DFT results

1. CoSi2(111) (bare, Si-Co-Si termination), N atom (bonded to H, C and Si, and to Si of the surface) of intact adsorbed SiH2(NHtBu)2, θ = 0.91 nm⁻²: r²SCAN on r²SCAN+rVV10 geometries (remark: at best metastable, as a reacted form is lower) Bader atomic charge q(N) in the electronic ground state -1.58 e, final-state Bader charge of N, including the core-hole charge -1.41 e, extra electrons in the adsorbate's Bader volumes with the core hole relative to the ground state (overestimate of charge transfer) 0.41
2. β-Si3N4(0001) (6.0 NH2/nm², 6.0 NH/nm²), N atom (in C2H9N2Si; bonded to 2 C and Si) of the adsorbed product of the step N-SiH(NMe2)2* + NH3 → N-SiH(NH2)(NMe2)* + HNMe2 (earlier: SiH(NMe2)3 binds at N-H and loses NMe2 as HNMe2), θ = 0.67 nm⁻²: r²SCAN on r²SCAN+rVV10 geometries (remark: the product may have lower forms) Bader atomic charge q(N) in the electronic ground state -1.55 e, final-state Bader charge of N, including the core-hole charge -1.33 e, extra electrons in the adsorbate's Bader volumes with the core hole relative to the ground state (overestimate of charge transfer) 0.11